Computed values

Crystal; Space group; System; Functional; Remark; Base-10 logarithm of the solid solubility of helium at 100 °C in atoms per matrix atom; Base-10 logarithm of the solid solubility of helium at 400 °C in atoms per matrix atom; Base-10 logarithm of the solid solubility of helium at 800 °C in atoms per matrix atom
cubic Pd; Fm-3m; helium interstitial, helium pressure of 1 bar, provided no compound is formed; RPBE on rescaled r2SCAN geometries; "not checked against measurements; run without spin, though r2SCAN would give the crystal moments"; -56.5; -33.5; -22.7